Computed values

When monoclinic Br6KPuRb2 (P21/c) is calculated with r2SCAN+rVV10, the absolute local spin moment on Pu including SOC is 4.63 μ_B and the net spin moment with SOC is 4.85 μB per formula unit.
When RbPuGeSe4 (P-1) is calculated with r2SCAN+rVV10, the absolute local spin moment on Pu including SOC is 4.68 μ_B and the net spin moment with SOC is 4.85 μB per formula unit.
We ran r2SCAN on orthorhombic AmCs2Nb2O7 (Cmcm) and found that its absolute local spin moment on Am including SOC is 5.78 μ_B.
When tetragonal AlCrPt2 (P4/mmm) is calculated with r2SCAN, the absolute local spin moment on Cr including SOC is 3.41 μ_B.
We ran r2SCAN on monoclinic CuNaSe2TeTi (P21/m) and found that its absolute local spin moment on Ti including SOC is 0.20 μ_B.
When trigonal Cl9Mn2PdTl3 (P-3m1) is calculated with r2SCAN+U+rVV10, the absolute local spin moment on Mn including SOC is 4.34 μ_B and the absolute local spin moment on Pd including SOC is 1.13 μ_B.
We ran r2SCAN on tetragonal Pt6VZn (P4/mmm) and found that its absolute local spin moment on V including SOC is 1.24 μ_B.
When monoclinic O4PdSb (P2/c) is calculated with r2SCAN, the absolute local spin moment on Pd including SOC is 0.54 μ_B.